DFT results

## monoclinic HfO2(010) between Pt(111) electrodes, Pt atom (bonded to 1 O at 2.00 Å and 9 Pt at 2.70 to 2.96 Å; bonded to the added O; in the electrode's outer plane) at interstitial O (1.9 Å into the monoclinic HfO2(010) from the electrode's outer plane) in a stack
LAK ΔSCF on r2SCAN geometries results
remark: atoms' shifts narrowly missed their lab check; one small model of the interface
core-level Pt 4f binding-energy shift (relative to the same atom without the defect): 0.63 eV